Computed values

TiZrPb2O6 (#107), (001) plane strained biaxially by -2% by GGA-PBEsol (remark: doubtful) -> mean electron effective mass 0.86 m_e
olivine-type FeLiAsO4 by PET-OMat-S (machine-learned potential) (remark: not the ground state) -> bulk modulus 78 GPa
MoTiN2 (#25) by BLYP -> volume 10.3 Å³/atom
MoHf3Si4 (#6) by MACE-MPA-0 (machine-learned potential) -> lowest optical phonon at the zone centre (negative if imaginary) 85.49 cm⁻¹